α-quartz SiO2(10-10) with 7.6 vicinal silanols per nm², etch step (*O)2SiF2 + HF(g) + NH3(g) → (*O)SiF3 + *OH + NH3(g) (HF breaking the Si-O back bond, with NH3 as the proton's relay; once the site has reacted with 1 HF), 1.31 nm² cell by r²SCAN+rVV10 (remark: this method missed its lab check on barriers; a lower path may exist; a proton is already shared or passed in the adsorbed state) -> activation barrier (from the adsorbed state) 1.02 eV